Computed values

LaBi₄AgS₈ [R3m, No. 160] (on the lattice of LaIn4AgS8) was studied in DFT-PBEsol, where its wavenumber of the lowest-lying optical phonon at the Brillouin zone centre (negative if imaginary) equals -36.64 cm⁻¹. V₄ZnGeC₂ [P6̄m2, No. 187] was studied in rSCAN, where its heat of formation equals -0.5 eV per atom. Bi₂GeO₅ [Cmc2₁, No. 36] (+2% biaxial strain in the (001) plane) was studied in DFT (r2SCAN), where its wavenumber of the lowest-lying optical phonon at the Brillouin zone centre (negative if imaginary) equals 43.01 cm⁻¹, its average high-frequency dielectric constant equals 4.764 and its orientationally averaged refractive index in the long-wavelength limit equals 2.183. Within MS1, SrAu3Ga2 [P6/mmm] is found to have a density of states within about 0.2 eV of the Fermi energy of 0.408 states/eV per atom. Within DFT-PBEsol, LaPdSb [F4̄3m, No. 216] is found to have a heat of formation of -1.1 eV per atom. Within GFN1-xTB (tight binding), ordered Al₀.₂₅In₀.₇₅N [P4̄3m, No. 215] is found to have a volume of 16 Å³/atom. Within DFT-PBEsol, Rb₂SBr₆ [Fm3̄m, No. 225] is found to have a shear modulus (VRH average) of 7.47 GPa, a Young's modulus (Voigt–Reuss–Hill average) of 19.06 GPa, an elastic stiffness c11 of 21.13 GPa, an elastic stiffness c12 of 10.76 GPa and an elastic stiffness c44 of 9.53 GPa. BAsO4 [F-43m] was studied in MS0, where its calculated electronic band gap equals 4.2 eV.